DFT results

Task: estimate the hybrid DFT (HSE06) result for an O vacancy near the interface of amorphous Al2O3 on amorphous In3GaZn2O8 (4.2 Å into the amorphous In3GaZn2O8 from interface 2, at a site bonded to 3 In) (remark: one site in one model; one charge is only metastable; the glass itself may hold the carrier; the defect moves or rebonds away from this site; not converged with the cell's size; a lower structure may be missing; this method missed its lab check).
Answer: Fermi level above the amorphous In3GaZn2O8 VBM at which charge states +2 and 0 have equal formation energy 2.79 eV, depth of the (+2/0) defect level below the conduction band edge of amorphous In3GaZn2O8 -0.53 eV, Fermi level above the amorphous Al2O3 VBM at which charge states +2 and 0 have equal formation energy 3.27 eV and depth of the (+2/0) defect level below the conduction band edge of amorphous Al2O3 2.16 eV

Q: What does HISS give for V_O near the a-HfO2/a-In3GaZn2O8 interface (site in the amorphous In3GaZn2O8 film, 6.4 Å off interface 1, bonds to 1 gallium, 2 indium and 1 zinc) (remark: one site in one model; one charge is only metastable; not converged with the cell's size; a lower structure may be missing; the same calculation in HSE06 missed its lab check)?
A: The Fermi level above the amorphous In3GaZn2O8 VBM at which charge states +2 and +1 have equal formation energy is 4.61 eV.